compound & space group & functional & result \\
\hline
Ca5SeS3Te & Cm & PBEsol & shear modulus (Hill average) 35.50 GPa; Young's modulus (Hill average) 87.21 GPa; Poisson's ratio (Hill average) 0.228; longitudinal speed of sound in a polycrystal 5.461 km/s; transverse speed of sound in a polycrystal 3.240 km/s \\
RbCsH2Br4 & I422 & WC & shear modulus (Hill average) 5.59 GPa; Young's modulus (Hill average) 14.38 GPa; elastic constant C11 18.50 GPa; elastic constant C12 10.65 GPa; elastic constant C13 6.99 GPa \\